Computed values

Kr (R-3m, no. 166), 8 GPa
functional: r2SCAN+D4
enthalpy relative to the fcc phase: -0.050 meV/atom

Xe (P63/mmc, no. 194), 4 GPa
functional: HISS
remark: doubtful: it includes the strain energy of another functional's geometry
enthalpy relative to the fcc phase: 0.020 meV/atom